Rb2NiF6 (space group Fm-3m, No. 225); r2SCAN+U; density: 3.84 g/cm³; energy above competing phases: -108 meV/atom
LaAu(110) surface (space group Pm-3m, No. 221); PBE; surface energy: 0.70 J/m2
RbNaLi4Sb2 (space group R-3m, No. 166); r2SCAN+rVV10; magnetic moment: 0.00 μB/atom
Sc4C2PI (space group R-3m, No. 166); r2SCAN; calculated band gap: 0.00 eV
Rh3CdB (space group Pm-3m, No. 221); PBE; magnetic moment: 0.00 μB/atom
vacancy-ordered double perovskite Cs2SnCl6(110) surface; r2SCAN+rVV10; surface energy: 0.21 J/m2
CdI2-type GeI2; r2SCAN; electronic permittivity by r2SCAN: 7.43
ScIr3B2 (space group P6/mmm, No. 191); r2SCAN; density: 13.85 g/cm³; energy above competing phases: 60 meV/atom; cohesive energy: 6.96 eV/atom; states at Fermi level: 0.14 per eV per atom
Ba2Pd2Zn(31-1) surface (space group C2/c, No. 15); r2SCAN; work function: 2.42 eV
PbSO3 (space group P2_1/m, No. 11); HSE06; calculated least direct gap: 4.51 eV
KCuZrS3 (space group Cmcm, No. 63); r2SCAN; density: 3.71 g/cm³; cohesive energy: 4.71 eV/atom
BaZnBr4 (space group I4_1/a, No. 88); r2SCAN; magnetic moment: 0.00 μB/atom
In2Te5(I) (space group Cc); r2SCAN+rVV10; magnetic moment: 0.00 μB/atom
LaH2 (space group P3m1, No. 156); r2SCAN+rVV10; largest atomic moment: 0.14 μB; magnetisation: 0.04 T; size of the spin polarisation at Fermi level: 4 %; lead of parallel spins over the best other order: 183 meV per magnetic atom
B4AsP3(100) surface (space group P-43m, No. 215); r2SCAN; surface energy: 2.33 J/m2
Si:In ([In] = 10^17.15 cm⁻³) grown at 1050 °C; r2SCAN (remark: an upper limit); log10 of the compensating charge per cm³: 12
K3Cu3Nb2Se8 (space group C2/c, No. 15); r2SCAN+rVV10; volume: 26.8 Å³/atom
Ba3Lu2O5Se (space group P4/mmm, No. 123); r2SCAN; density: 7.10 g/cm³; energy above competing phases: 0 meV/atom; cohesive energy: 6.08 eV/atom
Ta7Mo2Tl (space group P4/nmm, No. 129); r2SCAN+rVV10; magnetic moment: 0.00 μB/atom
HfZr2 (space group Cm), (100) surface; r2SCAN; surface energy: 1.93 J/m2
Mo2Ga2C (space group P63/mmc), (0001) surface; RPBE; energy of CH4's fragments side by side in RPBE: -0.15 eV
BaZn4O5 (space group Cmmm, No. 65); r2SCAN; density: 6.38 g/cm³; energy above competing phases: 52 meV/atom; cohesive energy: 4.05 eV/atom
CsLiWO4 (space group C222_1, No. 20); HSE06; calculated band gap: 6.16 eV
KYTe2 (space group R-3m, No. 166), H_{i}; r2SCAN+rVV10, against HSE06's band edges; defect's donor level, below the conduction-band bottom: 1.06 eV; interstitial hydrogen's acceptor level above the valence-band top: 0.92 eV; defect's deepest level, from the nearer band edge: 0.92 eV